Calculated properties

With r²SCAN+rVV10, we obtain for an individual Ru adatom on Cu(100) at +1.5% (tensile) in-plane biaxial strain (remark: not checked against measurements) a ΔE_hop, easy direction of 0.767 eV and an activation energy for adatom exchange with a surface atom of 0.618 eV.
With r²SCAN+rVV10, we obtain for a single molybdenum adatom on Ru(0001) whose surface layer is a quarter Ga (remark: not checked against measurements; the slab's magnetism may be an artefact; the added element's arrangement is assumed) a ΔE_hop, easy direction of 1.175 eV.